Computed values

* Au3Sb2 (Ibam), (010) surface, 11.3 Å film: DFT-PBEsol work function Φ 4.73 eV
* IrSbP (P21/c, monoclinic), (001)-oriented surface, 8.6 Å film: DFT-HSE06 calculated band-gap energy 0.00 eV
* wurtzite ZnS, Pt_Zn center, 1 in 18: DFT-PBEsol total spin magnetic moment of the cell 2 Bohr magnetons, maximum site-projected spin moment 0.764 Bohr magnetons
* Sc3CoAg2 intermetallic (Cmmm, orthorhombic), (010)-oriented surface, 6.8 Å film: DFT-HSE06 (remark: doubtful) electronic density of states near the Fermi level (within about 0.2 eV) 0.513 states/eV per atom
* Pb4S3Se (Pmmm, orthorhombic), Cl_Se center, 1 in 4: DFT-HSE06 calculated maximum gap around the Fermi energy 0.671 eV, calculated occupied-unoccupied gap 0.000 eV
* MoCuAl4 intermetallic (P4/mmm, tetragonal): r²SCAN+SOC electronic density of states near the Fermi level (within about 0.2 eV) 0.448 states/eV per atom
* TiIr intermetallic (Cmcm, orthorhombic): DFT-PBEsol K_0 248 GPa
* CoNiAg14 intermetallic (Cmmm, orthorhombic): DFT-PBEsol formation energy 0.14 eV atom⁻¹